Simulation summary

crystal & symmetry & method & result \\
\hline
triclinic ThSe$_4$Br$_6$ & P-1, No. 2 & r2SCAN+rVV10 & mean Bader basin volume (Th) 21.3 Å³; mean Bader basin volume (Se) 26.6 Å³; mean Bader basin volume (Br) 38.5 Å³ \\
monoclinic KZrF$_5$·H$_2$O & P2$_1$/c, No. 14 & r2SCAN meta-GGA & mean Bader basin volume (K) 19.2 Å³; mean Bader basin volume (Zr) 9.4 Å³; mean Bader basin volume (O) 17.0 Å³; mean Bader basin volume (H) 1.8 Å³; mean Bader basin volume (F) 14.7 Å³ \\
PtAuZn2 & I4/mmm & r2SCAN meta-GGA & mean Bader basin volume (Pt) 19.1 Å³; mean Bader basin volume (Au) 18.4 Å³; mean Bader basin volume (Zn) 10.9 Å³ \\
trigonal Ba$_3$Rh$_2$H$_{12}$ & P-3m1, No. 164 & r2SCAN meta-GGA & mean Bader basin volume (Ba) 26.9 Å³; mean Bader basin volume (Rh) 17.8 Å³; mean Bader basin volume (H) 9.5 Å³ \\
monoclinic Hf$_4$Se$_5$S & C2/m, No. 12 & r2SCAN meta-GGA & mean Bader basin volume (Hf) 13.5 Å³; mean Bader basin volume (Se) 29.3 Å³; mean Bader basin volume (S) 20.9 Å³ \\
tetragonal YNiRu$_2$C & P4/mmm, No. 123 & r2SCAN meta-GGA & mean Bader basin volume (Y) 13.0 Å³; mean Bader basin volume (Ni) 12.4 Å³; mean Bader basin volume (Ru) 17.0 Å³; mean Bader basin volume (C) 8.5 Å³ \\
hexagonal RhPd$_2$Zn$_3$Ga$_3$ & P-62m, No. 189 & r2SCAN meta-GGA & mean Bader basin volume (Rh) 17.8 Å³; mean Bader basin volume (Pd) 18.0 Å³; mean Bader basin volume (Zn) 12.6 Å³; mean Bader basin volume (Ga) 13.5 Å³ \\
tetragonal Cu$_2$FeO$_4$ & I4$_1$/amd, No. 141 & r2SCAN+U & mean Bader basin volume (Cu) 8.9 Å³; mean Bader basin volume (Fe) 9.7 Å³; mean Bader basin volume (O) 12.3 Å³ \\
orthorhombic Cu$_4$Zn$_2$Ge & Cmmm, No. 65 & r2SCAN meta-GGA & mean Bader basin volume (Cu) 12.5 Å³; mean Bader basin volume (Zn) 13.6 Å³; mean Bader basin volume (Ge) 16.4 Å³ \\
C9H20ClO3PV & P-1 & r2SCAN+rVV10 & mean Bader basin volume (V) 8.4 Å³; mean Bader basin volume (H) 6.3 Å³; mean Bader basin volume (C) 9.2 Å³; mean Bader basin volume (P) 5.7 Å³; mean Bader basin volume (O) 16.1 Å³; mean Bader basin volume (Cl) 34.1 Å³ \\
orthorhombic Y$_6$Co$_2$Te & Immm, No. 71 & r2SCAN meta-GGA & mean Bader basin volume (Y) 22.3 Å³; mean Bader basin volume (Co) 28.8 Å³; mean Bader basin volume (Te) 42.3 Å³ \\
monoclinic NiMoO$_4$·H$_2$O & C2/c, No. 15 & r2SCAN+U & mean Bader basin volume (Ni) 9.0 Å³; mean Bader basin volume (Mo) 10.8 Å³; mean Bader basin volume (O) 16.0 Å³; mean Bader basin volume (H) 1.9 Å³ \\
hexagonal HfTi$_5$ & P-62m, No. 189 & r2SCAN meta-GGA & mean Bader basin volume (Hf) 26.2 Å³; mean Bader basin volume (Ti) 16.4 Å³ \\
orthorhombic CuZn$_2$ & Pnma, No. 62 & r2SCAN meta-GGA & mean Bader basin volume (Cu) 13.0 Å³; mean Bader basin volume (Zn) 12.9 Å³ \\
monoclinic YNp$_5$P$_6$ & C2/m, No. 12 & r2SCAN meta-GGA & mean Bader basin volume (Y) 15.4 Å³; mean Bader basin volume (Np) 21.3 Å³; mean Bader basin volume (P) 27.4 Å³ \\
C9H16N2O6 & Cc & r2SCAN+rVV10 & mean Bader basin volume (C) 6.7 Å³; mean Bader basin volume (H) 4.6 Å³; mean Bader basin volume (O) 17.1 Å³; mean Bader basin volume (N) 13.8 Å³ \\
C9H17B9FeO2 & P-1 & r2SCAN+rVV10 & mean Bader basin volume (Fe) 9.2 Å³; mean Bader basin volume (H) 8.6 Å³; mean Bader basin volume (B) 5.8 Å³; mean Bader basin volume (C) 10.7 Å³; mean Bader basin volume (O) 19.5 Å³ \\
monoclinic TiSnSe$_4$ & P2/m, No. 10 & r2SCAN+rVV10 & mean Bader basin volume (Ti) 9.8 Å³; mean Bader basin volume (Sn) 16.5 Å³; mean Bader basin volume (Se) 30.4 Å³ \\
tetragonal Ca$_2$Ag$_3$InAl$_4$ & P-4m2, No. 115 & r2SCAN meta-GGA & mean Bader basin volume (Ca) 15.0 Å³; mean Bader basin volume (Ag) 30.9 Å³; mean Bader basin volume (In) 28.1 Å³; mean Bader basin volume (Al) 15.5 Å³ \\
orthorhombic Y$_3$Sc$_2$Al$_3$ & Immm, No. 71 & r2SCAN meta-GGA & mean Bader basin volume (Y) 18.4 Å³; mean Bader basin volume (Sc) 17.5 Å³; mean Bader basin volume (Al) 31.8 Å³ \\
tetragonal HfPtCu & I4mm, No. 107 & r2SCAN meta-GGA & mean Bader basin volume (Hf) 12.6 Å³; mean Bader basin volume (Pt) 21.7 Å³; mean Bader basin volume (Cu) 14.0 Å³ \\
orthorhombic FeNi$_2$Zn & Cmmm, No. 65 & r2SCAN meta-GGA & mean Bader basin volume (Fe) 11.0 Å³; mean Bader basin volume (Ni) 12.1 Å³; mean Bader basin volume (Zn) 11.0 Å³ \\
orthorhombic SrLa$_3$O$_4$Se$_3$ & Amm2, No. 38 & r2SCAN meta-GGA & mean Bader basin volume (Sr) 18.2 Å³; mean Bader basin volume (La) 20.2 Å³; mean Bader basin volume (O) 15.0 Å³; mean Bader basin volume (Se) 33.0 Å³ \\
tetragonal AgPb$_4$O$_4$Cl & P4/n, No. 85 & r2SCAN+rVV10 & mean Bader basin volume (Ag) 18.8 Å³; mean Bader basin volume (Pb) 26.5 Å³; mean Bader basin volume (O) 14.0 Å³; mean Bader basin volume (Cl) 27.2 Å³ \\